Calculated properties

With the RPA on a second structure type (on r²SCAN's orbitals), we obtain for NaIrS<sub>2</sub> in R-3m a relative RPA total energy of the chalcopyrite-type structure of 398 meV atom⁻¹ and an abs(ΔE<sub>RPA</sub>) vs. the chalcopyrite phase of 398 meV atom⁻¹.
Calculations on delafossite copper indium oxide with the RPA on a second structure type (on r²SCAN's orbitals) yield a relative RPA total energy of the chalcopyrite-type structure of 306 meV atom⁻¹ and an abs(ΔE<sub>RPA</sub>) vs. the chalcopyrite phase of 306 meV atom⁻¹.